First-principles data

We ran harmonic transition-state theory on rev-vdW-DF2 on CO2(ads) → CO(ads) + O(ads) on Ru(10-15) at an O precoverage of 8.9 nm⁻² (lateral cell area: 1.35 nm²) (remark: this method missed its lab check on clean surfaces' barriers; the barrier may be too high, as the path starts above the reactants' lowest state; the layer rearranges into a higher form than its reference, and a lower one may exist; the search may have missed a lower arrangement of the layer) and found that its log10 of the forward rate constant in s⁻¹ at 200 °C is 1.8, its log10 of the forward rate constant in s⁻¹ at 300 °C is 3.5, its log10 of the forward rate constant in s⁻¹ at 400 °C is 4.7 and its log10 γ (reaction probability per gas-phase collision with the surface, no blocking by the layer, 300 °C) is -8.4.
We ran harmonic transition-state theory on optB88-vdW//rev-vdW-DF2 on the dissociation of adsorbed RhF5 into adsorbed RhF4 and F on Rh(111) (remark: the same calculation in rev-vdW-DF2 missed its lab check on barriers) and found that its log10 of the forward rate constant in s⁻¹ at 200 °C is 9.2, its log10 of the forward rate constant in s⁻¹ at 300 °C is 10.0, its log10 of the forward rate constant in s⁻¹ at 400 °C is 10.5 and its log₁₀(k_−1/s⁻¹), reverse step, per site with θ = 1 for each reacting adsorbate, T = 300 °C is 2.7.
We ran harmonic transition-state theory on r2SCAN+rVV10//rev-vdW-DF2 on MoO2Br2* → MoO2Br* + Br* on Mo(110) precovered with 3.6 C2H5/nm² (lateral cell area: 1.12 nm²) (remark: the same calculation in rev-vdW-DF2 missed its lab check on clean surfaces' barriers; the layer rearranges into a higher form than its reference, and a lower one may exist; the barrier may be too high, as the path starts above the reactants' lowest state; the saddle has no imaginary mode on a rigid slab; may be too fast, as any rise to the separated fragments isn't counted) and found that its log10 of the forward rate constant in s⁻¹ at 200 °C is 4.1, its log10 of the forward rate constant in s⁻¹ at 300 °C is 5.6 and its log10 of the forward rate constant in s⁻¹ at 400 °C is 6.6.
We ran harmonic transition-state theory on rev-vdW-DF2 on the reaction SiClF* → SiCl* + F* on Si-terminated C54-TiSi2(111) precovered with 17.6 Si per nm² (1.36 nm² cell) (remark: this method missed its lab check on clean surfaces' barriers; the surface itself rearranges; the layer rearranges into a lower form than its reference; the layer has a lower arrangement that the search missed; the search may have missed a lower arrangement of the layer) and found that its log10 of the forward rate constant in s⁻¹ at 200 °C is 1.8, its log10 of the forward rate constant in s⁻¹ at 300 °C is 3.7 and its log10 of the forward rate constant in s⁻¹ at 400 °C is 5.1.
We ran harmonic transition-state theory on r2SCAN+rVV10//rev-vdW-DF2 on the surface reaction CH2CH_ads → CH2_ads + CH_ads at the N/Ti-terminated (100) surface of TiN (remark: the same calculation in rev-vdW-DF2 missed its lab check on barriers) and found that its log10 of the forward rate constant in s⁻¹ at 200 °C is -11.1, its log10 of the forward rate constant in s⁻¹ at 300 °C is -7.1, its log10 of the forward rate constant in s⁻¹ at 400 °C is -4.2 and its log₁₀(k_−1/s⁻¹), reverse step, per site with θ = 1 for each reacting adsorbate, T = 300 °C is 8.8.
We ran harmonic transition-state theory on rev-vdW-DF2 on the reaction Si3H8* + I* → SiH3SiH2SiH2* + HI* on Si-terminated Mo3Si(110) (remark: this method missed its lab check on barriers) and found that its log10 of the forward rate constant in s⁻¹ at 200 °C, per site at unit coverages is 0.8, its log10 of the forward rate constant in s⁻¹ at 300 °C, per site at unit coverages is 2.8 and its log10 of the forward rate constant in s⁻¹ at 400 °C, per site at unit coverages is 4.3.
When the reaction COH* → OH* + C* on Si-terminated hexagonal MoSi2(10-11) is calculated with harmonic transition-state theory on RPBE//rev-vdW-DF2, the log10 of the forward rate constant in s⁻¹ at 200 °C is 3.2, the log10 of the forward rate constant in s⁻¹ at 300 °C is 4.8, the log10 of the forward rate constant in s⁻¹ at 400 °C is 6.0 and the log₁₀(k_−1/s⁻¹), reverse step, per site with θ = 1 for each reacting adsorbate, T = 300 °C is -5.8.
When CHCHCC* → CCHCC* + H* on Al/Co-terminated CoAl(110) is calculated with harmonic transition-state theory on r2SCAN+rVV10//rev-vdW-DF2 (remark: the same calculation in rev-vdW-DF2 missed its lab check on barriers; the slab's lower magnetic state isn't used), the log10 of the forward rate constant in s⁻¹ at 200 °C is 9.0, the log10 of the forward rate constant in s⁻¹ at 300 °C is 9.8, the log10 of the forward rate constant in s⁻¹ at 400 °C is 10.4 and the log₁₀(k_−1/s⁻¹), reverse step, per site with θ = 1 for each reacting adsorbate, T = 300 °C is 6.3.
When the reaction CN* → C* + N* on Cu(111) is calculated with harmonic transition-state theory on optB88-vdW//rev-vdW-DF2 (remark: the same calculation in rev-vdW-DF2 missed its lab check on barriers; the surface itself rearranges), the log10 of the forward rate constant in s⁻¹ at 200 °C is -29.9, the log10 of the forward rate constant in s⁻¹ at 300 °C is -22.7 and the log10 of the forward rate constant in s⁻¹ at 400 °C is -17.7.
We ran harmonic transition-state theory on rev-vdW-DF2 on the reaction CH3O* → HCHO* + H* on Ru/Si-terminated CsCl-type RuSi(110) (remark: this method missed its lab check on barriers) and found that its log10 of the forward rate constant in s⁻¹ at 200 °C is 2.2, its log10 of the forward rate constant in s⁻¹ at 300 °C is 3.9, its log10 of the forward rate constant in s⁻¹ at 400 °C is 5.1 and its log₁₀(k_−1/s⁻¹), reverse step, per site with θ = 1 for each reacting adsorbate, T = 300 °C is 8.3.
When IrAl(110), Al/Ir-terminated: cyclo[CCCHCHCH]* → cyclo[CCCCHCH]* + H* is calculated with harmonic transition-state theory on rev-vdW-DF2 (remark: this method missed its lab check on barriers), the log10 of the forward rate constant in s⁻¹ at 200 °C is -3.2, the log10 of the forward rate constant in s⁻¹ at 300 °C is -0.5, the log10 of the forward rate constant in s⁻¹ at 400 °C is 1.4 and the log₁₀(k_−1/s⁻¹), reverse step, per site with θ = 1 for each reacting adsorbate, T = 300 °C is 8.7.
When dissociation of adsorbed AlCl3 into AlCl2* and Cl* on Al-terminated RuAl(100) is calculated with harmonic transition-state theory on optB88-vdW//rev-vdW-DF2 (remark: the same calculation in rev-vdW-DF2 missed its lab check on barriers; no saddle was found on the path), the log10 of the forward rate constant in s⁻¹ at 200 °C is 8.1, the log10 of the forward rate constant in s⁻¹ at 300 °C is 9.2, the log10 of the forward rate constant in s⁻¹ at 400 °C is 10.0, the log₁₀(k_−1/s⁻¹), reverse step, per site with θ = 1 for each reacting adsorbate, T = 300 °C is 12.2 and the log₁₀ of the surface reaction probability per collision from the gas phase at 300 °C is 0.0.
When the reaction CHCHCHCC* → CHCHCC* + CH* on Al-terminated Al3Ta(110) is calculated with harmonic transition-state theory on RPBE//rev-vdW-DF2, the log10 of the forward rate constant in s⁻¹ at 200 °C is -5.5, the log10 of the forward rate constant in s⁻¹ at 300 °C is -2.3, the log10 of the forward rate constant in s⁻¹ at 400 °C is 0.0 and the log₁₀(k_−1/s⁻¹), reverse step, per site with θ = 1 for each reacting adsorbate, T = 300 °C is 1.7.
We ran harmonic transition-state theory on rev-vdW-DF2 on dissociation of adsorbed CHC into C2* and H* on Si-terminated Mo5Si3(110) (remark: this method missed its lab check on barriers; the barrier may be far too high, as the path may not begin at the reactant's lowest pose) and found that its log10 of the forward rate constant in s⁻¹ at 200 °C is -3.3, its log10 of the forward rate constant in s⁻¹ at 300 °C is -0.5, its log10 of the forward rate constant in s⁻¹ at 400 °C is 1.4 and its log₁₀(k_−1/s⁻¹), reverse step, per site with θ = 1 for each reacting adsorbate, T = 300 °C is 6.6.
When the reaction Al(N(CH3)2)(MeCp)* → Al(MeCp)* + N(CH3)2* on Al/Sc-terminated Al3Sc(111) is calculated with harmonic transition-state theory on rev-vdW-DF2 (remark: this method missed its lab check on barriers), the log10 of the forward rate constant in s⁻¹ at 200 °C is 6.3, the log10 of the forward rate constant in s⁻¹ at 300 °C is 7.6, the log10 of the forward rate constant in s⁻¹ at 400 °C is 8.4 and the log₁₀(k_−1/s⁻¹), reverse step, per site with θ = 1 for each reacting adsorbate, T = 300 °C is 8.8.
We ran harmonic transition-state theory on RPBE//rev-vdW-DF2 on the reaction cyclo[CCH2CHCHCHCHCHCH]* → CH2CCHCHCHCHCHCH* on Al-terminated θ-CuAl2(001) and found that its log10 of the forward rate constant in s⁻¹ at 200 °C is 0.4, its log10 of the forward rate constant in s⁻¹ at 300 °C is 2.7, its log10 of the forward rate constant in s⁻¹ at 400 °C is 4.3 and its log10 of the reverse rate constant in s⁻¹ at 300 °C is -3.5.
When the reaction AlH(CH3CH(CH3)O)* → AlH* + CH3CH(CH3)O* on Al-terminated γ-TiAl(110) is calculated with harmonic transition-state theory on RPBE//rev-vdW-DF2, the log10 of the forward rate constant in s⁻¹ at 200 °C is 5.3, the log10 of the forward rate constant in s⁻¹ at 300 °C is 6.6, the log10 of the forward rate constant in s⁻¹ at 400 °C is 7.4 and the log₁₀(k_−1/s⁻¹), reverse step, per site with θ = 1 for each reacting adsorbate, T = 300 °C is 8.6.
We ran harmonic transition-state theory on r2SCAN+rVV10//rev-vdW-DF2 on AlH(CH2CHCH2)* → Al(CH2CHCH2)* + H* on Al/Ni-terminated NiAl(110) (remark: the same calculation in rev-vdW-DF2 missed its lab check on barriers) and found that its log10 of the forward rate constant in s⁻¹ at 200 °C is 12.4, its log10 of the forward rate constant in s⁻¹ at 300 °C is 12.5, its log10 of the forward rate constant in s⁻¹ at 400 °C is 12.6 and its log₁₀(k_−1/s⁻¹), reverse step, per site with θ = 1 for each reacting adsorbate, T = 300 °C is 10.9.
We ran harmonic transition-state theory on rev-vdW-DF2 on the reaction Rh(C2H4)2(Cp)* → Rh(cyclo[CCHCHCHCH])(C2H4)2* + H* on Al/Rh-terminated RhAl(110) (remark: this method missed its lab check on barriers) and found that its log10 of the forward rate constant in s⁻¹ at 200 °C is 8.7, its log10 of the forward rate constant in s⁻¹ at 300 °C is 9.4, its log10 of the forward rate constant in s⁻¹ at 400 °C is 9.8, its log₁₀(k_−1/s⁻¹), reverse step, per site with θ = 1 for each reacting adsorbate, T = 300 °C is -1.1 and its log₁₀ of the surface reaction probability per collision from the gas phase at 300 °C is -1.5.
When the reaction SiBr2N(CH3)2* → N(CH3)2* + SiBr2* on Si-terminated NbSi2(10-12) is calculated with harmonic transition-state theory on rev-vdW-DF2 (remark: this method missed its lab check on barriers), the log10 of the forward rate constant in s⁻¹ at 200 °C is 8.0, the log10 of the forward rate constant in s⁻¹ at 300 °C is 9.0, the log10 of the forward rate constant in s⁻¹ at 400 °C is 9.6 and the log₁₀(k_−1/s⁻¹), reverse step, per site with θ = 1 for each reacting adsorbate, T = 300 °C is 9.2.
We ran harmonic transition-state theory on optB88-vdW//rev-vdW-DF2 on the reaction IrCp(CO)2* + H* → Ir(CO)2* + CpH* on Ir(111) (remark: the same calculation in rev-vdW-DF2 missed its lab check on barriers; the saddle is only one stage's, and another may be higher; a lower path, on which other bonds change too, may exist; DFT didn't follow the whole path) and found that its log10 of the forward rate constant in s⁻¹ at 200 °C, per site at unit coverages is 1.4, its log10 of the forward rate constant in s⁻¹ at 300 °C, per site at unit coverages is 3.6, its log10 of the forward rate constant in s⁻¹ at 400 °C, per site at unit coverages is 5.0 and its log₁₀(k_−1/s⁻¹), reverse step, per site with θ = 1 for each reacting adsorbate, T = 300 °C is 4.6.
When SiCl2N(C(CH3)(NCH3))(CH3)* → SiClN(C(CH3)(NCH3))(CH3)* + Cl* on Si-terminated RhSi(011) (MnP-type, b < a < c) is calculated with harmonic transition-state theory on rev-vdW-DF2 (remark: this method missed its lab check on barriers), the log10 of the forward rate constant in s⁻¹ at 200 °C is 12.3, the log10 of the forward rate constant in s⁻¹ at 300 °C is 12.3, the log10 of the forward rate constant in s⁻¹ at 400 °C is 12.4 and the log₁₀(k_−1/s⁻¹), reverse step, per site with θ = 1 for each reacting adsorbate, T = 300 °C is 7.0.
When *H2O + *I → *HI + *OH on the mixed Co/Si-terminated CoSi(100) surface is calculated with harmonic transition-state theory on RPBE//rev-vdW-DF2, the log10 of the forward rate constant in s⁻¹ at 200 °C, per site at unit coverages is 5.7, the log10 of the forward rate constant in s⁻¹ at 300 °C, per site at unit coverages is 6.9, the log10 of the forward rate constant in s⁻¹ at 400 °C, per site at unit coverages is 7.8 and the log₁₀(k_−1/s⁻¹), reverse step, per site with θ = 1 for each reacting adsorbate, T = 300 °C is 11.9.